{"compound": "Zr4Ti3SnO16", "space_group": "Pmm2, No. 25", "method": "MACE-MPA-0 (machine-learned potential)", "remark": "doubtful: the cell and its end members may not have kept one structure", "energy of mixing from ZrTiO4 and ZrSnO4 in the Pmma structure [meV/atom]": 4.132}